Calculated properties

Compound  Space group  Method  Remark  Result  lab value
BaNiBiO6  P312  r²SCAN  -  magnetic moment per atom 0.11 μB per atom  -
rhombohedral iridium  R-3m  r²SCAN  -  ρ 22.41 g cm⁻³; average nearest-neighbor distance ⟨dNN⟩ 2.706 angstrom; lattice parameter a 2.722 angstrom; lattice parameter c 19.98 angstrom; average nearest-neighbor distance at the 12-coordinate Ir site 2.721 angstrom  Ir (fcc, Fm-3m): density 22.6 g/cm³ (298 K)
orthorhombic Al3Ir3TiHf2Mg3  Imm2  GGA-PBEsol  -  bulk modulus B 156 GPa  -
tetragonal Zn3Sn2Te5  I-4m2  BLYP  doubtful: the gap is so narrow that the bands may be inverted  conduction-band effective mass 0.37 m_0  -